DFT results

[DFT-r2SCAN] baddeleyite-type HfO2, W_Hf defect, spin-polarized, total moment 2 μB at charge state -2 and 1 μB at charge state -3, not the lowest-energy structure but a metastable one at charge state -2 (remark: one charge is never the lowest (negative U); the same atoms are lower as another defect; such values missed their lab check): lattice relaxation energy in charge state -2, starting from the relaxed structure of charge state -3 = 1.15 eV